Task: estimate the r²SCAN with spin–orbit coupling result for Nb2Cr3Ir in P63/mmc.
Answer: orbital moments (spins along c, Cr) -0.013 μB and orbital moments (spins along [120], Cr) 0.001 μB

Q: What does r²SCAN with spin–orbit coupling give for TaCrGaC in P-3m1?
A: The orbital moments (spins along c, Cr) is -0.013 μB.

Task: estimate the DFT-r2SCAN result for Li2AuNpO6 in C2/m.
Answer: quadrupole coupling size (Au) 157 MHz and highest NQR line (Au) 82.4 MHz

Task: estimate the r²SCAN with spin–orbit coupling result for Ruddlesden–Popper Sr₂FeO₃F.
Answer: orbital moments (spins along c, Fe) 0.017 μB and orbital moments (spins along [110], Fe) 0.018 μB

Task: estimate the r²SCAN with spin–orbit coupling result for orthorhombic Y-Co-Ni compound Y₂Co₅Ni₅ in Pmmm.
Answer: magnetic anisotropy constant 0.38 MJ/m³, magnetic anisotropy energy 0.039 meV per magnetic atom, magnetic anisotropy field 1.3 T, magnetic hardness parameter 0.95 and bound on the energy product 106 kJ/m³

Task: estimate the DFT-r2SCAN result for tetragonal Mo-Pt-Zn compound MoPt₅Zn₄ in P4/mmm.
Answer: field gradient Vzz (Mo) 1.39 ×10²¹ V/m², quadrupole coupling size (Mo) 0.739 MHz and highest NQR line (Mo) 0.222 MHz

Q: What does DFT-r2SCAN give for Ir-193 Mossbauer data on tetragonal Fe-Ni-Ir compound FeNiIr₂ in I4/mmm?
A: The quadrupole splitting (Ir) is 1.68 mm/s, the field gradient Vzz (Ir) is 10.8 ×10²¹ V/m² and the field gradient's asymmetry (Ir) is 0.22.

Q: What does r²SCAN+rVV10 give for tetragonal C₁₂H₃₆Br₂P₄Tc in I-42m?
A: The magnetic moment is 0.02 μB/atom.

Q: What does r²SCAN+rVV10 with HSE06 band edges give for Pbcn BiVO4(010) on Cmcm Ca3VN3(100) (remark: this method missed its lab check)?
A: The conduction offset (film less substrate) is -1.12 eV.

Task: estimate the r²SCAN+U result for a random solid solution of BaCo₀.₅Cr₀.₅P₂O₇ in P-1.
Answer: mixing energy 1.7 meV/atom, interaction parameter 0.074 eV per shared site and net spin moment 0.00 μB/atom

Q: What does r²SCAN+U give for monoclinic Ti₂O₂F₃ in Cc?
A: The nearest neighbours (Ti–O) is 1.87 Å and the nearest neighbours (Ti–F) is 1.96 Å.

Q: What does DFT-r2SCAN give for monoclinic Ni-Rh-Pt compound Ni₆Rh₂Pt in C2/m?
A: The field gradient Vzz (Pt) is 5.70 ×10²¹ V/m² and the field gradient's asymmetry (Pt) is 0.44.

Q: What does DFT-r2SCAN give for Au-197 Mossbauer data on rhombohedral AgAuF₂ (silver gold fluoride) in R-3m?
A: The quadrupole splitting (Au) is -0.98 mm/s, the field gradient Vzz (Au) is -9.24 ×10²¹ V/m² and the field gradient's asymmetry (Au) is 0.00.

Q: What does r²SCAN with HSE06 band edges give for Cu on the Mg site (CuMg) in β-Mg₂P₂O₇?
A: The unpaired electrons (charge +1) is 2.

Task: estimate the DFT-r2SCAN result for monoclinic Ir-Al compound Ir₂Al₉ in P2₁/c.
Answer: field gradient Vzz (Ir) 5.61 ×10²¹ V/m², field gradient's asymmetry (Ir) 0.71, quadrupole coupling size (Ir) 111 MHz and highest NQR line (Ir) 59.8 MHz

Q: What does r²SCAN with spin–orbit coupling give for tetragonal Hf-Fe-Ru compound Hf₂FeRu in P4/mmm?
A: The orbital moments (spins along c, Hf) is -0.010 μB, the orbital moments (spins along a, Hf) is -0.014 μB and the orbital moments (spins along a, Fe) is 0.013 μB.

Task: estimate the r²SCAN+rVV10 with HSE06 band edges result for a native vanadium interstitial in alphaII-VO(PO₄) (remark: further charges may be stable).
Answer: zero phonon line (hole capture at charge +2) 1.60 eV, relaxation energy (hole capture at charge +2) 0.75 eV, mean phonon energy (hole capture at charge +2) 62 meV, classical barrier to nonradiative capture (hole capture at charge +2) 0.24 eV, emission peak if radiative (hole capture at charge +2) 0.85 eV and emission width at 300 K (hole capture at charge +2) 0.56 eV

Q: What does DFT-r2SCAN give for Fe2NiSi in F-43m?
A: The permittivity at 633 nm (ε1) is -0.14.

Task: estimate the DFT-r2SCAN result for monoclinic AuTeO₄ in P2₁/c.
Answer: field gradient Vzz (Au) -10.2 ×10²¹ V/m², field gradient's asymmetry (Au) 0.55, quadrupole coupling size (Au) 134 MHz and highest NQR line (Au) 70.4 MHz

Q: What does r²SCAN with spin–orbit coupling give for triclinic (NH₄)₂Mn(H₂P₂O₇)₂·2H₂O in P-1?
A: The magnetic anisotropy constant is 0.0042 MJ/m³ and the magnetic anisotropy energy is 0.0096 meV per magnetic atom.

Task: estimate the HSE06 with spin–orbit coupling result for monoclinic Be₂Sn₂AsP₃ in C2.
Answer: undoped conductivity over relaxation time (900 K) 0.00097 ×10¹⁸ per Ω m s

Task: estimate the DFT-r2SCAN result for Ir-193 Mossbauer data on monoclinic Ba-Ir-Ag compound Ba₄IrAg₃ in Pm.
Answer: quadrupole splitting (Ir) 1.55 mm/s, field gradient Vzz (Ir) 10.0 ×10²¹ V/m² and field gradient's asymmetry (Ir) 0.06

Q: What does DFT-HSE06 give for Se on the As site (SeAs) in orthorhombic ZnAs (zinc arsenide) in Pbca?
A: The transition level above valence band (+1/-1) is 0.70 eV and the transition level below conduction band (+1/-1) is 0.20 eV.

Task: estimate the DFT-r2SCAN result for o-P₂O₅ (at 600 K).
Answer: frequency below which heat is carried (50%) 140 cm-1 and frequency below which heat is carried (90%) 505 cm-1

Task: estimate the r²SCAN+rVV10 shifted to the HSE06 gap result for rhombohedral PuCl₂F in R3m.
Answer: refractive index at long wavelengths 1.78, electronic permittivity 3.16, refractive index at 589 nm 1.80, birefringence at long wavelengths 0.046, birefringence at 589 nm 0.054 and Abbe number 38

Q: What does DFT-r2SCAN give for cubic Zr-Co-Cu compound ZrCo₄Cu in F-43m?
A: The shear modulus is 38.5 GPa, the Young's modulus is 107 GPa and the universal anisotropy index is 0.36.

Task: estimate the DFT-r2SCAN result for cubic Zn₄P₆N₁₂Se in I-43m (at 600 K).
Answer: frequency below which heat is carried (50%) 60 cm-1 and frequency below which heat is carried (90%) 254 cm-1

Q: What does DFT-r2SCAN give for Au-197 Mossbauer data on hexagonal AgAuIn₂O₄ (silver gold indium oxide) in P-6m2?
A: The quadrupole splitting (Au) is -2.96 mm/s, the field gradient Vzz (Au) is -27.9 ×10²¹ V/m² and the field gradient's asymmetry (Au) is 0.00.

Q: What does DFT-r2SCAN give for monoclinic Li₃CeU₂Se₆ (lithium cerium uranium selenide) in C2/m?
A: The mean Bader charge (Li) is 0.91 e, the mean Bader charge (Ce) is 1.74 e, the mean Bader charge (U) is 1.83 e and the mean Bader charge (Se) is -1.36 e.

Task: estimate the r²SCAN with spin–orbit coupling result for La2Zr2O5Se2 in I4/mmm.
Answer: undoped Seebeck coefficient (a, 900 K) -126 μV/K and undoped Seebeck coefficient (c, 900 K) 1356 μV/K

Q: What does r²SCAN with spin–orbit coupling give for p-type transport in trigonal Bi₄As₂S₃ in P-3m1 (remark: The undoped crystal's own electrons and holes change the coefficient by 10 μV/K or more up to 10¹⁹ per cm³ at 300 K, up to 10²⁰ at 600 K and up to 10²⁰ at 900 K, and the second set's often at heavier doping and lower temperature too. Those values hang on the gap, and on giving electrons and holes the same relaxation time. r2SCAN usually makes a gap too narrow. HSE06 gives these bands a gap of 0.10 eV)?
A: The highest power factor over relaxation time (300 K) is 22 ×10¹⁰ W/(m K² s), the highest power factor over relaxation time (600 K) is 52 ×10¹⁰ W/(m K² s) and the highest power factor over relaxation time (900 K) is 71 ×10¹⁰ W/(m K² s).

Q: What does r²SCAN with HSE06 band edges give for an O vacancy (VO) in orthorhombic ordered Cd₀.₅Zn₀.₅O in Pna2₁ (site 4a at 0.06 0.61 0.36, in the growth that favours it most) (remark: further charges may be stable)?
A: The formation energy with Fermi level in mid gap is -0.38 eV.